Calculated properties

DFT-PBE run on La2Fe2I in P63/mmc finished: largest atomic magnetic moment = 1.26 Bohr magnetons, μ_0M_s = 0.18 T, absolute spin polarisation at the Fermi level = 1 %, lowest energy among non-FM spin configurations, referenced to FM = 2 meV per magnetic atom
DFT-r2SCAN run on Na2CrO3 in Cmc21 finished: average volume per atom = 13.6 Å^3/atom
DFT-r2SCAN run on NaAg(CO3)2 in I4/mmm finished: average volume per atom = 20.2 Å^3/atom
DFT-r2SCAN run on Cs2LiScI6 in Fm-3m finished: clamped-ion permittivity ε∞ computed with the r2SCAN functional = 4.00